Computed values

With r2SCAN on HSE06 geometries, we obtain for the Cu_Ga defect in beta-Ga₂O₃ [C2/m] (charge 0, spin 1, on the Ga site with 6 O at a mean 2.00 Å, about Cs symmetry, nucleus: Ga with 4 O at 1.83 to 1.87 Å, 3.28 Å from the atom with the most spin) a ⁶⁹Ga quadrupole coupling constant of 15.2 MHz and an atomic spin population (Voronoi partitioning) of 0.000 electrons. Calculations on the Tiᵢ defect in GaN (charge +1, spin 3/2, about C3v symmetry, nucleus: Ga with 4 N at 1.92 to 2.04 Å and 1 Ti at 2.56 Å, 2.56 Å from the atom with the most spin, mean of 3 alike) with PBEsol on HSE06 geometries (remark: the ground state is unsure) yield a ⁶⁹Ga quadrupole coupling constant of 24.2 MHz and an atomic spin population (Voronoi partitioning) of 0.057 electrons. With r2SCAN on HSE06 geometries, we obtain for the Ag_Ga defect in GaInO₄Zn [P2/m] (Ga and Zn ordered in rows, charge -1, spin 1/2, about Cs symmetry, nucleus: Ga with 5 O at 1.90 to 1.97 Å, 3.08 Å from the atom with the most spin) a ⁶⁹Ga quadrupole coupling constant of -10.7 MHz and an atomic spin population (Voronoi partitioning) of -0.002 electrons.